Computed values

Calculations on the gas-phase dissociation BiMe3 → BiMe2 + CH3 with B2GP-PLYP-D3(BJ)//ωB97X-D3(BJ) (remark: not checked against measurements) yield a bond dissociation energy at 0 K of 2.11 eV.